{"compound": "amorphous In-Ga mixed oxide with a molar In-to-Ga ratio of 1:5", "system": "O atom (bonded to 2 In and 2 Ga at 1.89 to 2.57 Å), defect-free, quenched sample 7", "method": "HSE06 on r2SCAN geometries", "remark": "such values missed their lab check; a learned potential made the glass", "¹⁷O quadrupole coupling constant (C_Q) [MHz]": -5.04}
{"compound": "amorphous oxide with a metal composition of In:Ga:Zn = 1:4:1", "system": "O atom (bonded to 3 Ga; 3.02 Å from the defect) at an O vacancy holding one H (charge -1; as H on metal; the missing O was bonded to 3 Ga; nearest metals Ga at 1.7 Å, Ga at 1.7 Å, Ga at 1.7 Å, Ga at 3.5 Å and Ga at 3.7 Å)", "method": "r2SCAN", "remark": "such values missed their lab check; a learned potential made the glass; metals trap two of the electrons, and in HSE06 such forms are almost never as stable as charge +1", "¹⁷O quadrupole coupling constant (C_Q) [MHz]": 4.33, "quadrupole asymmetry parameter η": 0.49}
{"compound": "amorphous In-Ga mixed oxide with a molar In-to-Ga ratio of 1:2", "system": "O atom (bonded to 2 Ga; to 1 In and 2 Ga without the defect; 1.43 Å from the defect) at an O vacancy (charge +2; the missing O was bonded to 1 In and 2 Ga; nearest metals In at 2.4 Å, Ga at 2.5 Å, Ga at 2.6 Å, Ga at 2.8 Å and Ga at 3.2 Å)", "method": "r2SCAN", "remark": "such values missed their lab check; a learned potential made the glass; includes a lasting rearrangement of the glass", "¹⁷O quadrupole coupling constant (C_Q) [MHz]": -6.13, "quadrupole asymmetry parameter η": 0.54}
{"compound": "amorphous oxide with a metal composition of In:Ga:Zn = 2:3:1", "system": "O atom (of a hydroxyl; neighbours Zn at 2.05 Å (which has 4 O), In at 2.16 Å (4 O); H at 0.968 Å; 0.97 Å from the defect) at interstitial H (charge -1; as a hydroxyl; nearest metals Zn at 2.4 Å, Zn at 2.5 Å, In at 2.6 Å, Ga at 2.9 Å and Ga at 3.3 Å)", "method": "HSE06 on r2SCAN geometries", "remark": "such values missed their lab check; a learned potential made the glass; metals trap two of the electrons, and in HSE06 such forms are almost never as stable as charge +1; includes a lasting rearrangement of the glass", "¹⁷O quadrupole coupling constant (C_Q) [MHz]": -6.14, "quadrupole asymmetry parameter η": 0.39}